Calculations on Ti₂In₂O₇ (#12) with HSE06 yield a theoretical largest eigenvalue gap in the neighborhood of the Fermi level of 4.841 eV and a theoretical gap between the highest occupied and lowest unoccupied levels of 4.841 eV.
Calculations on Cl substituting for O (next to 2 Si) in V2Si2O7 (Fd-3m) (1 in 28) with HISS yield a theoretical largest eigenvalue gap in the neighborhood of the Fermi level of 2.427 eV, a theoretical gap between the highest occupied and lowest unoccupied levels of 0.150 eV, a net spin magnetic moment per cell of 17 Bohr magnetons and a maximum local spin moment of 2.031 Bohr magnetons.
With r²SCAN+D3(BJ), we obtain for Ga substituting for Si in BeAg2SiS4 (I-4) (1 in 5) a theoretical largest eigenvalue gap in the neighborhood of the Fermi level of 2.727 eV and a theoretical gap between the highest occupied and lowest unoccupied levels of 0.000 eV.
Calculations on Ga(Ge) in ordered Ge₀.₂Si₀.₈C (#5) (1/4 substitution) with r2SCAN yield a theoretical largest eigenvalue gap in the neighborhood of the Fermi level of 0.832 eV and a theoretical gap between the highest occupied and lowest unoccupied levels of 0.000 eV.
Calculations on NbGaO₄ (#82) with DD-RSH-CAM yield a theoretical largest eigenvalue gap in the neighborhood of the Fermi level of 9.313 eV and a theoretical gap between the highest occupied and lowest unoccupied levels of 9.313 eV.
With r2SCAN, we obtain for SiN2 (Pa-3) a theoretical largest eigenvalue gap in the neighborhood of the Fermi level of 5.753 eV and a theoretical gap between the highest occupied and lowest unoccupied levels of 5.753 eV.
Calculations on Sn₄GeS₄Se₆ (#156) with HSE06+D3(BJ) yield a theoretical largest eigenvalue gap in the neighborhood of the Fermi level of 0.696 eV and a theoretical gap between the highest occupied and lowest unoccupied levels of 0.696 eV.
With DD-r²SCANH, we obtain for Mo₂WSe₂Te₄ (#187) a theoretical largest eigenvalue gap in the neighborhood of the Fermi level of 0.783 eV and a theoretical gap between the highest occupied and lowest unoccupied levels of 0.783 eV.
Calculations on B(Si) in InNaSi₂O₆ (#15) (1/8 substitution) with r2SCAN yield a theoretical largest eigenvalue gap in the neighborhood of the Fermi level of 3.307 eV and a theoretical gap between the highest occupied and lowest unoccupied levels of 1.127 eV.
With r2SCAN, we obtain for V(Ge)× in ZnLi₂GeO₄ (#31) (cell size N_atoms = 32) a theoretical largest eigenvalue gap in the neighborhood of the Fermi level of 2.136 eV and a theoretical gap between the highest occupied and lowest unoccupied levels of 1.038 eV.
Calculations on Cd2Zn3Se2Te3 (Cm) with r²SCAN+D3(BJ)-ATM+SOC yield a theoretical largest eigenvalue gap in the neighborhood of the Fermi level of 1.132 eV and a theoretical gap between the highest occupied and lowest unoccupied levels of 1.132 eV.
Calculations on V(Sr)× in SnSrF₆ (#148) (cell size N_atoms = 32) with DD-RSH-CAM yield a theoretical largest eigenvalue gap in the neighborhood of the Fermi level of 8.073 eV, a net spin magnetic moment per cell of 2 Bohr magnetons and a maximum local spin moment of 0.355 Bohr magnetons.
Calculations on Cr(Zr) in cubic perovskite ZrBaO₃ (25% Cr substitution) with PBEsol+U yield a theoretical largest eigenvalue gap in the neighborhood of the Fermi level of 2.681 eV. In the lab, undoped ZrBaO3 (cubic perovskite, Pm-3m) shows a band gap of 5.3 eV.
With SOGGA, we obtain for CsAgPbF6 (P312) (remark: doubtful) a theoretical largest eigenvalue gap in the neighborhood of the Fermi level of 2.104 eV.
With r2SCAN, we obtain for CuK₃C₄N₄ (#161) a theoretical largest eigenvalue gap in the neighborhood of the Fermi level of 4.412 eV and a theoretical gap between the highest occupied and lowest unoccupied levels of 4.412 eV.
With HSE06, we obtain for Cl substituting for S (site 2 of 2) in Ge3S2Se (P21/m) (1 in 8) a theoretical largest eigenvalue gap in the neighborhood of the Fermi level of 0.594 eV and a theoretical gap between the highest occupied and lowest unoccupied levels of 0.000 eV.